DFT (PBE) run on hexagonal calcium silver phosphide CaAgP (space group P-62m), (10-10)-oriented surface, 18.3 Å thick finished: E_surf = 0.95 J/m²
EAM (force field) run on face-centered cubic gold, (1 1 1)-oriented surface, 11.8 Å thick finished: E_surf = 0.53 J/m² [experiment: Au (fcc, Fm-3m): mean surface energy = 1.4 J/m² (solid surface tension)]
MACE-MPA-0 (machine-learned potential) run on Ta2O5 (space group Pmmn), (010) surface, 13.1 Å film (remark: doubtful) finished: E_surf = 0.69 J/m²
PET-OMAD-S (machine-learned potential) run on B20 RuGe (space group P2_13), (0 0 1)-oriented surface, 4.9 Å thick finished: E_surf = 1.46 J/m²